Simulation summary

intermetallic Zr<sub>2</sub>Co<sub>2</sub>Sn in P4/mbm by PET-OMat-S (machine-learned potential) (remark: without LO-TO splitting) -> ω<sub>max</sub>(Γ) 221 cm-1
Ag4Cu3 in I4mm, (100) surface, 7.1 Å film by DFT-PBEsol -> calculated electronic band gap 0.00 eV
ordered Ba<sub>0.5</sub>Sr<sub>0.5</sub>Te in R3m by DFT-r2SCAN -> volume per atom 40.9 A^3/atom
LaCoSb2 in P4/nmm, (101) surface, 4.0 Å film by DFT-r2SCAN -> surface formation energy 0.77 J/m2
vanadium molybdenum nitride VMoN<sub>2</sub> in P-6m2, Sb atom occupying a vanadium lattice site, substitution level 1/9 by rev-vdW-DF2 (remark: doubtful: it includes the strain energy of another functional's geometry) -> substitution energy 7.56 eV
Ba3SrCa2Tc2O12 in P-4 by DFT-r2SCAN -> formation energy from the elements -2.69 eV per atom
intermetallic Ca<sub>2</sub>Ag(10-10) in P-62m, 7.1 Å thick film by GAM (remark: doubtful) -> electronic DOS in a window of about ±0.2 eV centered on the Fermi energy 0.940 states/eV per atom
As<sub>2</sub>Ga<sub>3</sub>InSb<sub>2</sub> in Cm by DFT-r2SCAN -> calculated electronic band gap 0.00 eV